tungsten on the gallium site near the interface of a-Al2O3 on a-InGa3Zn2O8, 0.6 Å from interface 1 on the amorphous InGa3Zn2O8 side by TASK (remark: one site in one model; one charge is only metastable; the glass itself may hold the carrier; includes a wider rearrangement of the stack; the same calculation in HSE06 missed its lab check) -> Fermi level above the amorphous InGa3Zn2O8 VBM at which charge states +3 and +2 have equal formation energy 2.73 eV
oxygen vacancy near the a-HfO2/a-InGa3Zn2O8 interface, interface 2, depth 1.7 Å into a-InGa3Zn2O8, CN(Ga) = 2, CN(In) = 1, CN(Zn) = 1 by DFT-r2SCAN (remark: one site in one model; one charge is only metastable; the glass itself may hold the carrier; a nearby site is lower; a lower state of another sort isn't counted; not converged with the cell's size; a lower structure may be missing; the same calculation in HSE06 missed its lab check) -> Fermi level above the amorphous InGa3Zn2O8 VBM at which charge states +2 and +1 have equal formation energy 2.58 eV